DFT results

When xenon dibromide (space group I4/mmm, no. 139) is calculated with r2SCAN+rVV10, the volume is 44.9 Å³ per atom.

When BiCu (space group R$\bar{3}$m, no. 166) is calculated with optB86b-vdW, the volume is 22.6 Å³ per atom.